Computed values

LDA run on Cu2CdSnSe2S2 (Fmm2) finished: ΔE_mix vs. I4̄2m Cu₂CdSnSe₄ and I4̄2m Cu₂CdSnS₄ = 5.375 meV per atom